Simulation summary

| Formula | Symmetry | System | Method | γ_surf [J/m²] |
|---|---|---|---|---|
| Ta8Ir | R-3 | (11-20) surface | r2SCAN+rVV10 | 3.29 |
| (110) Ba2TbWO6 surface | Fm-3m | - | r²SCAN | 1.17 |